Computed values

We ran r2SCAN+rVV10 on TaSe3 [P21/m] (no spin) and found that its heat of formation is -0.76 eV atom⁻¹.

We ran the free ion's multiplets on Cs2ErInBr6 [P2_1/c] and found that its effective magnetic moment of the free f ion at 300 K is 9.6 Bohr magnetons.